Simulation summary

1. GaAlIn₆Te₇S in Cm: DFT (PBE) (remark: doubtful) ΔH_mix relative to In₆Ga₂Te₇S (Amm2) and In₆Al₂Te₇S (Amm2) 0.383 meV/atom